First-principles data

According to r²SCAN, an O vacancy (charge +1; the missing O was bonded to 1 Ga and 2 Zn; nearest metals Ga at 1.7 Å, Zn at 2.1 Å, Zn at 2.4 Å, Ga at 3.2 Å and Ga at 3.4 Å) in amorphous InGaZnO4 (remark: not checked against measurements; a learned potential made the glass; it may ionize in a larger cell; this form is never the stable one in HSE06) has a standard deviation of the whole ESR pattern from In, Ga and H hyperfine splittings of 87.7 mT, a standard deviation of the whole ESR pattern from In, Ga and H hyperfine splittings (without the nucleus that adds most) of 33.0 mT and a participation ratio of the spin (as a share of a cell of about 170 atoms) of 0.038.
According to r²SCAN, an O vacancy holding one H (charge 0; as H on metal; the missing O was bonded to 3 In; nearest metals In at 1.9 Å, In at 2.1 Å, In at 2.5 Å, Zn at 2.6 Å and In at 3.6 Å) in In-Ga-Zn oxide (amorphous, 3:1:1 metal atomic ratio) (remark: not checked against measurements; a learned potential made the glass; this form is never the stable one in HSE06) has a standard deviation of the whole ESR pattern from In, Ga and H hyperfine splittings of 314.1 mT, a standard deviation of the whole ESR pattern from In, Ga and H hyperfine splittings (without the nucleus that adds most) of 175.3 mT and a participation ratio of the spin (as a share of a cell of about 170 atoms) of 0.048.
According to HSE06 on r2SCAN geometries, interstitial H (charge 0; as H on metal; nearest metals Ga at 2.0 Å, Ga at 2.7 Å, Ga at 2.8 Å, Ga at 3.0 Å and Ga at 3.1 Å) in amorphous In-Ga oxide (In:Ga = 1:2) (remark: not checked against measurements; a learned potential made the glass; this form is never the stable one in HSE06) has a standard deviation of the whole ESR pattern from In, Ga and H hyperfine splittings of 23.8 mT, a standard deviation of the whole ESR pattern from In, Ga and H hyperfine splittings (without the nucleus that adds most) of 6.7 mT and a participation ratio of the spin (as a share of a cell of about 180 atoms) of 0.017.
According to LAK on r2SCAN geometries, an O vacancy (charge +1; the missing O was bonded to 3 In; nearest metals In at 1.8 Å, In at 2.3 Å, In at 3.4 Å, In at 3.6 Å and In at 3.7 Å) in amorphous In-Zn-O with In:Zn = 2:1 (remark: not checked against measurements; a learned potential made the glass; it may ionize in a larger cell; this form is never the stable one in HSE06) has a standard deviation of the whole ESR pattern from In, Ga and H hyperfine splittings of 383.0 mT, a standard deviation of the whole ESR pattern from In, Ga and H hyperfine splittings (without the nucleus that adds most) of 64.0 mT and a participation ratio of the spin (as a share of a cell of about 170 atoms) of 0.050.